At the HSE06 on r2SCAN geometries level, an O atom (bonded to 3 Ga; 2.45 Å from the defect) (the lower in coupling of 2 such) at an O vacancy holding two H (charge 0; as two H on metals; the missing O was bonded to 3 Ga; nearest metals Ga at 1.9 Å, Ga at 2.2 Å, Ga at 2.6 Å, Ga at 2.7 Å and Ga at 2.9 Å) in Ga2O3 (amorphous) (remark: such values missed their lab check; a learned potential made the glass) shows an oxygen-17 quadrupolar coupling C_Q of 5.24 MHz.

According to r2SCAN with HSE06 band edges, interstitial Ta in zinc-blende ZnS [F-43m] (remark: a lower state may be missing; a charge may not be stable; a further charge may be stable) has a most positive stable charge state of 5 e.

According to HSE06 on r2SCAN geometries, a Ga atom (with a share of the trapped electrons; neighbours O at 1.87, 1.89 and 1.95 Å; nearest metal Ga at 2.43 Å; 1.6 Å from the defect) at an O vacancy holding one H (charge -1; as H on metal; the missing O was bonded to 3 Ga and 1 Zn; nearest metals Ga at 1.6 Å, Ga at 1.7 Å, Ga at 2.3 Å, Zn at 2.6 Å and Ga at 3.4 Å) in amorphous Ga-Zn mixed oxide with a molar Ga-to-Zn ratio of 5:1 (remark: such values missed their lab check; a learned potential made the glass; metals trap two of the electrons) has a NQCC C_Q for Ga-71 of 28.1 MHz and an electric field gradient asymmetry parameter of 0.48.

At the r2SCAN+rVV10 level, Ce-alloyed polar Pca2₁ HfO2 with Ce on 12.5% of cation sites ((111) film, -2% biaxial strain, Hf28Ce4O64 SQS cell, homogeneous polarization switching with polar and spacer layers interchanged) (remark: not checked against measurements) shows a ferroelectric switching energy barrier of 43.1 meV per formula unit, an E_reversed − E_initial (dopants fixed in place) of 7.7 meV per formula unit, a spontaneous polarization Ps (half the switched charge along c) of 51.1 μC/cm2 and a Ps (⊥ film plane) of 30.5 μC/cm2.

At the HSE06 on r2SCAN geometries level, Ge-doped AlAs (F-43m, 6.8×10²⁰ cm⁻³, 3.12% of As sites substituted) (regularly spaced neutral dopants, constrained to the pristine r2SCAN cell, no SO coupling) (remark: not checked against measurements) shows a number of mobile holes per impurity atom of 1 and a calculated EC − EV of the undoped host of 2.086 eV.

At the LAK on r2SCAN geometries level, an In atom (bonded to 5 O; to 6 O without the defect; 2.06 Å from the defect) at an O vacancy with one H 2.5 Å away (charge -1; as H on metal; the missing O was bonded to 2 In and 2 Zn; the metals nearest to the vacant site are In at 1.7 Å, Zn at 1.8 Å, In at 2.1 Å, Zn at 2.3 Å and Ga at 3.4 Å) in low-density amorphous InGaZnO4 (5.24 g/cm³) (remark: such values missed their lab check, which had only other elements; a learned potential made the glass; it may ionize in a larger cell; metals trap two of the electrons, and in HSE06 such forms are almost never as stable as charge +1) shows a ¹¹⁵In NQCC (C_Q) of -216 MHz.

At the rev-vdW-DF2 level, the reaction Si2Cl6* → 2 SiCl3* on Si-terminated Mo3Si(110) precovered with 5.9 Br per nm² (1.35 nm² cell) (remark: this method missed its lab check on clean surfaces' barriers; the layer rearranges into a higher form than its reference, and a lower one may exist; a lower path may have been missed; further bonds break past the saddle) shows a forward barrier Ea,fwd, referenced to the adsorbed reactant of 2.35 eV and a saddle-point energy with respect to the gaseous reactant of 1.94 eV.

According to DFT-HSE06, a Ga atom (bonded to 3 N at 1.97 to 2.10 Å and 1 Ga at 2.67 Å; 1.8 Å from the defect's centre; 6.4 Å into the GaN from the interface at the Ga face (0001) of GaN) at an N vacancy (charge -1; 6.2 Å into the GaN from the interface at the N face (000-1) of GaN) in a stack of epitaxial Al0.25Ga0.75N constrained to the in-plane lattice of its GaN(0001) substrate (remark: one small model of the interface; the alloy is an ordered stand-in) has a ground-state intrinsic atomic orbital (IAO) charge on the gallium atom of 0.55 e.

At the DD-PBE0 on HSE06 geometries level, W on Si's site in 3C-SiC [F-43m] (3C polytype, charge +1, spin 1/2, about D2d symmetry, nucleus: Si with 4 C at 1.87 to 1.90 Å, 3.13 Å from the atom with the most spin, mean of 8 alike) (remark: the isotropic part lacks core polarization) shows an A_iso(²⁹Si) of -46.4 MHz and an axial spin-dipolar term b of the ²⁹Si A-tensor (A∥ = a_iso + 2b) of -2.99 MHz.

At the PBEsol ΔSCF on r2SCAN+rVV10 geometries level, an N atom (bonded to 2 C and Sn; one of 2 alike) of intact adsorbed Sn(NMe2)4 on bare Ge(100), with buckled dimers (p(2×2)) (coverage 0.78 per nm²) (remark: not checked against measurements; at best metastable, as a reacted form is lower; less sure, as electrons probably drifted into a level that the hole pulls down) shows a N 1s core-electron binding energy shift (ΔCEBE) relative to N attached to 2 C and one Sn in gaseous Sn(N(CH3)2)4 of -0.22 eV.

According to transition-state theory with Eckart tunneling on ωB97M-V//ωB97X-D3(BJ), the homogeneous gas-phase protolytic reaction between Ta(CH3)2(OH)Cl2 and H2O producing Ta(CH3)(OH)2Cl2 and CH4 (remark: this method missed its lab check on rates) has a log10(k∞/cm³ molecule⁻¹ s⁻¹) at 100 °C of -18.2, a log10(k∞/cm³ molecule⁻¹ s⁻¹) at 200 °C of -17.4, a log10(k∞/cm³ molecule⁻¹ s⁻¹) at 300 °C of -16.8 and a log10(k∞/cm³ molecule⁻¹ s⁻¹) at 400 °C of -16.3.

At the LAK on r2SCAN geometries level, an O atom (bonded to 1 Ga and 3 Zn; 2.47 Å from the defect) at an O vacancy holding two H (charge +2; as one H on metal and a hydroxyl; the missing O was bonded to 2 In and 2 Zn; nearest metals In at 1.9 Å, Zn at 2.1 Å, Zn at 2.2 Å, Ga at 3.1 Å and In at 3.2 Å) in amorphous In-Ga-Zn oxide (In:Ga:Zn = 1:1:4) (remark: such values missed their lab check; a learned potential made the glass) shows an oxygen-17 quadrupolar coupling C_Q of 2.82 MHz.

At the LC-ωPBE-D3(BJ)/SMD//B3LYP-D4 level, the Si(OH)3-CF3 cluster (modelling a low-k film, as deposited or after a plasma) undergoing H3O⁺-assisted hydrolysis of its Si-C bond in water (plus 3 explicit H2O, etchant conc. 1 M, proceeding associatively) (remark: this method missed its lab check; probably too high, as the hydronium must stay beside the bond) shows an overall free-energy barrier ΔG‡ (25 °C, largest climb from the reactants or any earlier minimum) of 160.3 kJ mol⁻¹ and a log10(k_Eyring/s⁻¹) per bond at 25 °C with 1 mol/L etchant of -15.3.

At the optB88-vdW//rev-vdW-DF2 level, SiH2I2* → SiHI2* + H* on a RuSi(110) slab (CsCl type, Ru/Si-terminated) with a preadsorbed Cl coverage of 7.2 nm⁻² (in-plane cell area 0.97 nm²) (remark: the same calculation in rev-vdW-DF2 missed its lab check on clean surfaces' barriers; the surface itself rearranges; the layer rearranges into a higher form than its reference, and a lower one may exist; it binds differently on the clean surface; the clean surface's value is doubtful) shows an ETS(covered) − ETS(clean), both relative to the gas phase of 1.74 eV.

At the DFT-PBEsol level, the band of the N-C stretch of CH3 bonded to N (mixed with the C-C stretch of CH3 bonded to C; N-C stretch of CH2 bonded to C and N; 2 modes per cell) at the reacting site after the step N-H* + Hf(NEtMe)4 → N-Hf(NEtMe)3* + HNEtMe on Si(100)-(2×1), with one NH2 and one H on each dimer, and every NH2 on the same side of the row (1.2 nm² cell) (remark: not checked against measurements; the product may have lower forms; rough, from few k-points) shows a per-cell infrared absorption intensity summed over x and y in the surface plane of 130 km/mol.

At the HSE06 on r2SCAN+rVV10 geometries level, a free-standing (100) film of 6 cation layers cut from polar orthorhombic (Pca21) Hf0.5Zr0.5O2 (polar axis c, Hf and Zr in alternate planes, bare) (remark: not checked against measurements; it may have no barrier to the lower form; only metastable) shows a surface energy (mean of both faces) of 1.45 J/m2, an E − E(bulk monoclinic P21/c) of 450.8 meV per cation and a vacuum level difference between the polar faces (positive minus negative) of -0.20 eV.

According to r2SCAN on r2SCAN+rVV10 geometries, a surface Zr atom (bonded to 6 O, and to O of the adsorbate; 1.4 Å below the adsorbate-free surface's top heavy atom; one of 2 alike) beside intact adsorbed O3 on bare monoclinic ZrO2(-111) (coverage 0.75 per nm²) has an initial-state Bader charge of Zr (no core hole) of 2.63 e, a q_Bader(Zr) with the core hole (hole charge included) of 2.67 e and a spread of initial-state Zr 3d5/2 binding-energy shifts over like sites (maximum minus minimum) of 0.25 eV.

According to r2SCAN+rVV10, a C atom (bonded to 3 H and Si; C-Si 1.85 Å) of intact adsorbed SiMe2(NMe2)2 on F/a-Al2O3 at 7.2 F atoms nm⁻² (adsorption density 0.90 nm⁻²) (remark: one small patch, and a learned potential made the glass; the surface is metastable, as it has a lower form) has a C-H bond distance of 1.09 Å and a Δz above the uppermost heavy atom of the adsorbate-free surface of 1.1 Å.

At the rev-vdW-DF2 level, an ordered monolayer of the thiol C12H26S (R-SH → RS* + H*, R = dodecyl, H* on a surface anion) on bare MgO(100) (remark: not checked against measurements; a small difference, which magnifies errors; at one density or more, protons moved, so the layer isn't quite the equation's product) shows a differential reaction energy per molecule from 3.25 to 3.79 molecules/nm² (negative = favorable) of -1.1 eV and a differential reaction energy per molecule from 3.79 to 4.55 molecules/nm² (negative = favorable) of -1.7 eV.

At the r2SCAN + T-matrix and Boltzmann transport level, interstitial B in wurtzite GaN [P63mc] (charge +1, no free-carrier scattering, averaged over directions) (remark: this method missed its lab check on dopants that give free carriers; the defect's scattering is probably a little low) shows a lattice thermal conductivity (LTC) with 1 × 10^17 defects/cm^3 at T = 300 K of 240 W/mK, a lattice thermal conductivity at 300 K for a defect concentration of 1 × 10¹⁸ cm⁻³ of 237 W/mK, a phonon thermal conductivity at 300 K and a defect density of 1 × 10¹⁹ cm⁻³ of 210 W/mK, a κL at 300 K with 1 × 10²⁰ defects/cm³ of 122 W/mK and a kL (300 K, defect conc. 1e21 cm⁻³) of 46.3 W/mK.

At the r2SCAN+rVV10 level, one HF molecule in amorphous phase of GeO2 (closest guest–host pair H···O at 2.35 Å, in one cell's bottleneck centred 3.02 Å from the nearest atom of the glass without the guest) (remark: a learned potential made the glass; a lower path may be missing) shows a hop length of 4.2 Å, a maximum net displacement of a glass atom in the jump over the barrier of 0.2 Å, a barrier height of that single hop above the higher of its two minima, at coarser numerical settings of 0.15 eV and a single-jump Ea from the more stable side (coarser settings) of 0.42 eV.

According to DFT-r2SCAN, a Zn atom (neighbours O at 1.90, 1.93, 1.98 and 2.43 Å; nearest metal Zn at 2.82 Å; 3.81 Å from the defect) at an O vacancy (charge +2; the missing O was bonded to 2 Ga and 1 Zn; nearest metals Ga at 1.4 Å, Zn at 2.2 Å, Ga at 2.5 Å, Zn at 2.7 Å and Zn at 2.8 Å) in amorphous In-Ga-Zn-O (In:Ga:Zn = 2:1:3) (remark: not checked against measurements; a learned potential made the glass; includes a lasting rearrangement of the glass; without the cell's charged background, about 0.2 eV higher per unit of positive charge; with the core hole its sign may differ) has an initial-state Zn 1s core-level shift (CLS) from the mean Zn binding energy in the defect-free film of 0.67 eV and a defect-induced initial-state shift in the Zn 1s binding energy of the same atom of 0.77 eV.

According to DFT-r2SCAN, an O atom (bonded to 2 Ga and 1 Zn at 1.83 to 1.98 Å) in amorphous Ga-Zn mixed oxide with a molar Ga-to-Zn ratio of 1:1 (sample 5, generated by quenching, no defect introduced) (remark: such values missed their lab check; a learned potential made the glass) has an oxygen-17 quadrupolar coupling C_Q of 5.32 MHz and an electric field gradient asymmetry parameter of 0.42.

According to r2SCAN ΔSCF on HSE06 geometries, a Ga atom (bonded to 3 O at 1.84 to 1.97 Å; 1.5 Å from the defect's centre; 3.8 Å into the amorphous InGaZn4O7 from the interface) at an O vacancy (charge 0; 2.7 Å into the amorphous InGaZn4O7 from the interface) in a stack of amorphous InGaZn4O7 with an amorphous HfO2 overlayer (remark: atoms' shifts narrowly missed their lab check; one small model of the interface) has a Ga 2p core-level shift with respect to the mean binding energy in the interior of a-InGaZn4O7 without the defect of -0.42 eV.